DFT results

Q: What does PBE give for Ni₃CoGeSi₃ [#6]?
A: The density is 6.526 g/cm³, the mean distance to the nearest neighbour is 2.297 Å, the lattice constant a is 5.296 Å, the lattice constant b is 3.256 Å, the lattice constant c is 5.783 Å and the β of the conventional cell is 90.11 °.

Task: estimate the PBEsol result for Mo2WN3 [Cmc21].
Answer: density 11.76 g/cm³, mean distance to the nearest neighbour 2.153 Å, lattice constant a 2.831 Å, lattice constant b 14.68 Å, lattice constant c 5.677 Å and mean distance from the W site to its 6 nearest neighbours 2.155 Å

Q: What does r2SCAN give for Ga₃Ti₂Hf₃ [#193] (-0.8% biaxial strain parallel to (0001))?
A: The net moment is 0.21 μB/atom.

Q: What does LDA give for GaBP2 [P-4m2] (on the lattice of InBP2) (remark: doubtful: the gap is so narrow that the bands may be crossed or inverted)?
A: The calculated smallest direct gap is 0.873 eV.

Task: estimate the MACE-MPA-0 (machine-learned potential) result for rhombohedral double perovskite BiBa₂SbO₆.
Answer: lowest optical phonon at the zone centre (negative if imaginary) 43.97 cm⁻¹

Q: What does revTPSS give for IrRuTi₂O₈ [#35] (-3% axial strain in the [010] direction)?
A: The density of states within about 0.4 eV of the Fermi level is 0.382 states/eV per atom, the spin polarisation near the Fermi level is 2.05 % and the largest spin moment on one atom is 0.654 μB.

Task: estimate the optB88-vdW result for GaIr₄Ti₂Sr₂ [#12].
Answer: energy of formation -0.59 eV/atom

Task: estimate the WC result for GaAl2 [I4/mmm] (at 2.5 GPa).
Answer: density of states within about 0.2 eV of the Fermi level 0.387 states/eV per atom

Q: What does r2SCAN give for In₂Sc₅N₇ [#12] (C2/m ordered phase, 33% dissimilar pairs)?
A: The volume is 11.7 Å³/atom.

Task: estimate the PBEsol result for Ti₂Cr₂AgCuS₈ [#44] (+2% axial strain in the [100] direction).
Answer: volume 17.7 Å³/atom

Task: estimate the PBE result for ScSbTe3 [Cc].
Answer: mean electron mass 0.74 m_e

Task: estimate the MACE-MPA-0 (machine-learned potential) result for SnTi₂Pb₃O₉ [#123].
Answer: volume 13.0 Å³/atom

Q: What does LAK give for NbTaK₂O₆ [#25] (remark: doubtful: it includes the strain energy of another functional's geometry)?
A: The energy of formation is -2.90 eV/atom.

Task: estimate the LDA result for PbAlS2F [P4/mmm] (+6.75% shear strain between [001] and [100]) (remark: without LO-TO splitting).
Answer: top optical phonon 502 cm-1

Q: What does HSEsol give for Sc₂BiTiO₆ [#146]?
A: The largest spin moment on one atom is 0.505 μB.

Q: What does r2SCAN give for MoWN₂ [#156] (under +3% shear between [11̄00] and [112̄0])?
A: The density of states within about 0.4 eV of the Fermi level is 0.359 states/eV per atom, the energy relative to the unstrained cell is 5.860 meV/atom and the shear stress is 6.244 GPa.